First-principles data

| Crystal | Symmetry | Case | Functional | Remark | Result | lab value |
|---|---|---|---|---|---|---|
| Ni | Fm-3m | As substituting for Ni, 1 in 27 | DFT-PBEsol | - | length of lattice vector a 3.473 angstrom; average distance from the impurity site to the 12 nearest atoms 2.467 angstrom; volume change per atom 0.803 % | - |
| PdNi7Ge4 | Pm | Fe(Ni) center (site 2 of 7), 1 in every 14 substituted | vdW-DF | doubtful: it includes the strain energy of another functional's geometry | substitution energy E_sub 0.64 eV | - |
| GaAl3As4 | P3m1 | Ga(As)[0] center (site 4 of 4), supercell of 32 atoms | DFT (r2SCAN) | doubtful | computed largest gap near EF 0.611 eV | undoped Ga0.25Al0.75As (alloy, F-43m): band gap 2.0 eV (300 K, indirect, Schottky barrier photoresponse) |
| Co2AuCu3Sn6 | P312 | (11-20)-oriented surface, d_slab = 10.6 Å | rMS-RPBEl | doubtful: it includes the strain energy of another functional's geometry | E_surf 1.00 J m⁻² | - |
| Rb2PdAgF6 | I4/mmm | - | DFT-PBEsol | - | average DOS within approximately ±0.4 eV of the Fermi level 0.295 states/eV per atom | - |
| CaLaAgTe3 | P21/m | (0 1 0)-oriented surface, d_slab = 6.5 Å | HISS+SOC | - | conduction band minimum below the vacuum level 3.63 eV | - |
| W4Ni3 | P1 | - | hybrid DFT (HSE06) | - | average DOS within approximately ±0.4 eV of the Fermi level 0.619 states/eV per atom | - |
| Nb2Fe3Co | R-3m | Ni(Co) center, 1 in every 4 substituted | DFT-PBEsol | - | substitution energy E_sub -0.05 eV | - |